Simulation summary

Task: estimate the r2SCAN meta-GGA result for HgMgS2 (space group R3m).
Answer: lattice parameter along the a axis 4.107 Å, unit-cell edge length c 19.95 Å, crystal density 4.939 g cm⁻³ and mean NN distance 2.479 Å